Calculated properties

With DFT (PBE), we obtain for a neutral hydrogen interstitial in Ge2 Hf1 O8 Zr1 [I-4] (24-atom supercell, elemental reference states) a formation energy of 2.43 eV.